Computed values

Na3TlI4 (space group Cmmm), Te substituting for I (next to 5 Na and 1 Tl), 12.5% Te by DFT-LDA (remark: doubtful: the moment doesn't fit the electron count, so bands are partly filled on this k-mesh) => net spin magnetisation per cell 0.668 Bohr magnetons, maximum atom-resolved spin moment 0.156 Bohr magnetons
copper metasilicate (space group P2_1/m), Re dopant on a Cu site (Re_Cu), 1/6 substitution by DFT-LDA (remark: not the ground state; doubtful: the moment doesn't fit the electron count, so bands are partly filled on this k-mesh) => net spin magnetisation per cell 4.332 Bohr magnetons, maximum atom-resolved spin moment 2.917 Bohr magnetons
monoclinic tungsten(VI) oxide (space group P2_1/c), Y dopant on a W site (Y_W) (site 2 of 2), 1/8 substitution by TASK => net spin magnetisation per cell 3 Bohr magnetons, maximum atom-resolved spin moment 0.630 Bohr magnetons
gadolinium nickel oxide (GdNi2O4) (space group I4_1/a), Co dopant on a Ni site (Co_Ni), 1/8 substitution by HSE => net spin magnetisation per cell 33 Bohr magnetons, maximum atom-resolved spin moment 6.944 Bohr magnetons
tetragonal strontium hafnate, Ta dopant on a Hf site (Ta_Hf), with 25% tantalum by HLE17 => net spin magnetisation per cell 0.992 Bohr magnetons, maximum atom-resolved spin moment 0.582 Bohr magnetons
ilmenite-type ZnTiO3 (space group R-3), Rh substituting for Ti, 1 in 8 by PBEsol+U => net spin magnetisation per cell 1 Bohr magnetons, maximum atom-resolved spin moment 0.536 Bohr magnetons
LiNbO2 (space group P63/mmc), Ir substituting for Li, 12.5% Ir by TM => net spin magnetisation per cell 2 Bohr magnetons, maximum atom-resolved spin moment 1.552 Bohr magnetons
AlPSSe3 (space group P1), I substituting for S, 1 in 8 by SCAN+rVV10 => net spin magnetisation per cell 0.998 Bohr magnetons, maximum atom-resolved spin moment 0.223 Bohr magnetons